r2SCAN+rVV10 gives the reaction [I]* + HfCl4 → Cl* + [I]HfCl3* at a full inhibitor layer of iodoethane (bound by EtI → C2H5* + I*; 1.7 per nm²), less one molecule per cell, on amorphous HfO₂ with 6.7 OH/nm² (slab cell with a surface area of 1.19 nm²) (remark: not checked against measurements; in the adsorbed product the ligand only bridges to the surface; one patch of a glass that a learned potential made) a reaction energy with the products still adsorbed, referenced to the separated reactants of -1.84 eV.